Computed values

| Formula | Symmetry | Case | Functional | Remark | Result |
|---|---|---|---|---|---|
| Ca2Pd4PAs3 | P-4m2 | neutral B interstitial, 40-atom cell | DFT-r2SCAN | - | largest displacement magnitude among host-lattice atoms 0.459 Å |
| 4H-SnS₂ | - | Se substituting for Sn (SeSn), dopant: Se, 5.56% | HSE06+D3 | doubtful: two programs disagree under rVV10 | lattice parameter c 12.17 Å |
| CsKZn2SbP | C2/m | - | DFT-HSE06 | doubtful: it includes the strain energy of another functional's geometry | formation energy referenced to the P-3m1 phases of CsKZn₂Sb₂ and CsKZn₂P₂ 20.82 meV per atom |
| Rb₂VCl₅Br | #107 | In substituting for vanadium (In_V), 1 of 4 replaced | DFT-HSE06 | - | electronic DOS in a window of about ±0.4 eV centered on the Fermi energy 0.024 states/eV per atom; spin polarization around the Fermi energy 2.81 %; total spin moment m_s of the cell 2 μB; maximum site-projected spin moment 0.988 μB |
| Ti3Ni2 | P4/mmm | - | PET-OMat-S (machine-learned potential) | - | bulk modulus B 138 GPa |
| ordered GaTe₀.₂₅Se₀.₇₅ | #11 | - | DFT (LDA) | - | calculated largest energy gap near the Fermi level 0.576 eV; calculated HOMO-LUMO gap 0.576 eV |
| Ta₂VO₆ | #136 | Pb substituting for Ta (Pb_Ta), 1 of 8 replaced | DFT-PBEsol | not the ground state | energy of substitution 4.5 eV |
| Pb₇S₂Se₂Te₃ | #12 | - | r²SCANh | - | calculated largest energy gap near the Fermi level 1.132 eV; calculated HOMO-LUMO gap 1.132 eV |
| HfTiMo₂N₂ | #6 | neutral Hf antisite on the Ti site (HfTi), supercell of 24 atoms | DFT-r2SCAN | - | average nearest-neighbor outward relaxation at the defect site 0.056 Å; largest displacement magnitude among host-lattice atoms 0.057 Å |
| Ru₂Si | #62 | Mn substituting for Ru (MnRu) (site 2 of 2), 1 of 16 replaced | DFT-PBEsol | - | electronic DOS in a window of about ±0.4 eV centered on the Fermi energy 0.783 states/eV per atom; spin polarization around the Fermi energy -0.50 %; total spin moment m_s of the cell 2.229 μB; maximum site-projected spin moment 2.387 μB |
| Ba4In3GaBi4 | P3m1 | - | DFT-PBEsol | - | calculated energy band gap 0.4 eV |
| (11-20) PdNi₇ surface | #166 | t_film = 6.3 Å | DFT-PBEsol | - | WF 4.7 eV |
| ZrTiZnGa | I-4m2 | Li substituting for Ga, 12.5% Li | DFT-HSE06 | - | electronic DOS in a window of about ±0.4 eV centered on the Fermi energy 0.603 states/eV per atom |
| L12 Pt3Sn | Pm-3m | Pb substituting for Sn, 1 in 8 | DFT-PBEsol | - | energy of substitution 1.3 eV |
| Ti3Pt2PdZnIn2 | Amm2 | neutral Pt vacancy, 27-atom cell | DFT-HSE06 | - | electronic DOS in a window of about ±0.4 eV centered on the Fermi energy 0.540 states/eV per atom |
| CsGdS₂ | #194 | P substituting for S (PS), 1 of 16 replaced | DFT-HSE06 | - | calculated largest energy gap near the Fermi level 1.678 eV; calculated HOMO-LUMO gap 0.000 eV; total spin moment m_s of the cell 55 μB; maximum site-projected spin moment 6.863 μB |
| Ni2GaSi | P4/mmm | - | DFT-PBEsol | - | volume 11 Å³/atom |
| (010) ThZrTiO₆ surface | #8 | t_film = 3.9 Å | HISS | - | electron affinity 2.2 eV |
| Bi₂Sb₂S₃Se₃ | #26 | free-standing 2D crystal, 1L | r²SCAN+D3(BJ) | - | mean NN distance 2.665 Å; thickness d from the bottommost to the topmost atom 5.899 Å; lattice parameter a 3.976 Å; unit-cell parameter b 10.08 Å |
| UCoAl | P-62m | - | DFT-PBEsol | - | spin polarization around the Fermi energy 48.41 %; maximum site-projected spin moment 0.953 μB |
| Au2AgSn | P4/mmm | - | LDA (VWN) | - | electronic DOS in a window of about ±0.4 eV centered on the Fermi energy 0.302 states/eV per atom |
| La₂C₂O | - | thin (010)-oriented layer, ca. 9 Å thick, in the ordered crystal's own setting | BLYP | - | WF 1.7 eV |
| ZrNbCo₄ | #216 | Sc substituting for Zr (ScZr), 1 of 4 replaced | DFT-PBEsol | - | electronic DOS in a window of about ±0.4 eV centered on the Fermi energy 1.351 states/eV per atom; spin polarization around the Fermi energy -6.17 %; total spin moment m_s of the cell 2.858 μB; maximum site-projected spin moment 0.214 μB |
| FeCuO3 | R-3 | neutral O vacancy, 40-atom cell | DFT-HSE06 | not the ground state | calculated largest energy gap near the Fermi level 0.827 eV; calculated HOMO-LUMO gap 0.827 eV; total spin moment m_s of the cell 26 μB; maximum site-projected spin moment 3.258 μB |
| (001) PdSbF₆ surface | #225 | t_film = 8.3 Å | r²SCAN+SOC | - | γ_surf 0.1 J m⁻² |
| (101) TiCo₅Al₄ surface | #123 | t_film = 11.2 Å | DFT-PBEsol | doubtful: the cells may be in different spin or electronic states, so their differences needn't come from the stated change | WF 4.2 eV |
| Zr₃TiVGe₃ | #162 | Sb substituting for Ge (Sb_Ge), 1 of 12 replaced | DFT-HSE06 | - | energy of substitution 0.5 eV |
| In₆Al₇ | #166 | - | mBEEF | doubtful: it includes the strain energy of another functional's geometry | ΔH_f 0.1 eV per atom |
| LaFeCoB₂ | #119 | neutral Fe antisite on the Co site (FeCo), 25-atom simulation cell, with respect to the elemental phases | PET-OMat-S (machine-learned potential) | - | energy of formation 0.4 eV |
| NaBS₂ | #167 | Sb substituting for S (SbS) (2-fold site), 1 of 24 replaced | DFT-PBEsol | - | calculated largest energy gap near the Fermi level 1.517 eV; calculated HOMO-LUMO gap 0.422 eV |
| Y₄Ag | #87 | Pb substituting for Ag (PbAg), 1 of 5 replaced | DFT-r2SCAN | - | electronic DOS in a window of about ±0.4 eV centered on the Fermi energy 1.282 states/eV per atom |
| SrNi₄In₂ | #140 | Al substituting for In (AlIn), 1 of 8 replaced | DFT-PBEsol | - | energy of substitution -0.7 eV |